Calculated properties

When tetragonal ThOSe(001) surface in P4/nmm is calculated with HSE06, with the vacuum from r2SCAN+rVV10, the IP (HSE06) is 6.44 eV and the electron affinity (EA) from the HSE06 hybrid functional is 4.87 eV.
We ran HSE06, as a correction to r2SCAN+rVV10 on the (0001) surface of MgSeO3 in R-3 and found that its IP (HSE06) is 6.45 eV and its electron affinity (EA) from the HSE06 hybrid functional is 1.07 eV.
We ran HSE06, with the vacuum from r2SCAN+rVV10 on orthorhombic Al4GeAs2I2(010) surface in C2221 and found that its IP (HSE06) is 4.92 eV and its HSE06 electron affinity of the most stable surface is 2.93 eV.
When orthorhombic W2O5Cl2(100) surface in Fmm2 is calculated with HSE06, with the vacuum from r2SCAN+rVV10, the IP (HSE06) is 8.99 eV and the HSE06 electron affinity of the most stable surface is 5.78 eV.
We ran HSE06, with the vacuum from r2SCAN+rVV10 on orthorhombic AlCuSiSe4(001) surface in P222 and found that its IP (HSE06) is 5.41 eV and its HSE06 electron affinity of the most stable surface is 3.42 eV.
We ran HSE06, with the vacuum from r2SCAN+rVV10 on triclinic In2K2Rb2O3(010) surface in P-1 and found that its IP (HSE06) is 1.91 eV and its electron affinity (EA) from the HSE06 hybrid functional is 0.57 eV.
When tetragonal ScOI(001) surface in P4/nmm is calculated with HSE06, with the vacuum from r2SCAN+rVV10, the IP (HSE06) is 6.37 eV and the electron affinity (EA) from the HSE06 hybrid functional is 3.30 eV.
We ran HSE06, with the vacuum from r2SCAN+rVV10 on the (0001) surface of TlAs4O6Br in P6/mmm and found that its IP (HSE06) is 6.87 eV and its HSE06 electron affinity of the most stable surface is 2.55 eV.
We ran HSE06, with the vacuum from r2SCAN+rVV10 on tetragonal WBiO4Cl(001) surface in P4/nmm and found that its IP (HSE06) is 9.22 eV and its HSE06 electron affinity of the most stable surface is 7.11 eV.
We ran HSE06, with the vacuum from r2SCAN+rVV10 on tetragonal Al2BeTe4(100) surface in I-4 and found that its IP (HSE06) is 6.14 eV and its HSE06 electron affinity of the most stable surface is 3.88 eV.